Computed values

According to rVV10, MgGe2Br6 (P-3m1) (remark: without LO-TO splitting) has a highest-frequency Γ mode without LO–TO splitting of 289 1/cm.